According to r²SCAN, a molybdenum substitutional on tantalum (site 2 of 2) in orthorhombic TaIr (space group Pmma) (1-in-12 replacement) has a density of states within about 0.4 eV of the Fermi level of 0.695 states/eV per atom. According to GGA-PBEsol, orthorhombic Hf<sub>2</sub>Zr<sub>4</sub>Sn<sub>2</sub>Ge (space group Amm2) has a density of states within about 0.4 eV of the Fermi level of 0.570 states/eV per atom and an energy of mixing from Hf6Sn2Ge and Zr6Sn2Ge in the P-62m structure of -25.58 meV/atom. At the HISS+SOC level, Hf substituting for Ta in TaB (space group Cmcm) (1 in 14) shows a density of states within about 0.4 eV of the Fermi level of 0.130 states/eV per atom. According to r2SCAN+rVV10, an aluminum substitutional on zinc in tetragonal CoPtZn<sub>2</sub> (space group P4/mmm) (1-in-16 replacement) has a density of states within about 0.4 eV of the Fermi level of 0.289 states/eV per atom, a spin polarisation near the Fermi level of -10.71 %, a net spin moment of the cell of 11.69 μB and a largest spin moment on one atom of 1.670 μB.